{"formula": "Cd(OH)(H2O)2-TeH(aq)", "case": "unreacted, with the bond to be attacked shown as a dash", "xc": "B3LYP-D4/C-PCM", "remark": "a structure keeps a stray imaginary mode", "Cd-Te distance (bond to the leaving group) [Å]": 2.720}